Simulation summary

Calculations on Y(Hf) substitutional point defect at the 180° domain wall with (010) wall plane in FE orthorhombic Pca2_1 Hf0.5Zr0.5O2 (tetragonal pattern conserved, polar layers in registry, cation order in alternating planes along c, ε_biax = -1% perpendicular to the polar axis, q = -1, defect at (0, 0, 0) in fractional coordinates of the non-polar parent cell, 53 Å² of wall per defect) with r2SCAN+rVV10 (remark: not checked against measurements; the wall slides freely from some places; the wall is held partway through a step, so it depends on the defects' spacing; uncorrected for its images' field, which can attract the wall) yield a binding energy to the wall (positive if they attract) of 0.240 eV.